Computed values

crystal & case & theory & remark & result \\
\hline
Al-on-Ga substitutional defect near the amorphous Al2O3/amorphous InGaZnO4 heterointerface & at a depth of 0.4 Å in amorphous InGaZnO4 from interface 1, 4-fold coordinated by O & HSE06 hybrid DFT & one site in one model & total spin magnetization in charge state 0 0.00 Bohr magnetons; shortest bond distance from the Al atom, to a neighbouring O, charge state 0 1.756 angstrom; atomic charge of Al in the intrinsic atomic orbital basis, charge state 0 1.25 e \\
the aqueous cleavage of the Ga-O bond of Ga(OH)2(H2O)-OSn(OH)3 (a cluster model of an oxide of In, Ga, Zn or Sn, such as IGZO or ITO) by oxalic acid & 3 further explicit waters, etchant at 1 mol/L, a path on which the metal first binds the new group & B3LYP-D4/C-PCM & this method missed its lab check; the metal has fewer neighbors than in many solids, so may react far more easily than its film; the metal may hold too few waters; ωB97M-V's barriers on metals are below measured ones; forms with a further bridge, which can be much lower, were left out & free energy difference at 25 °C between the two points that fix the ωB97M-V barrier (upper minus lower) 49.3 kJ/mol \\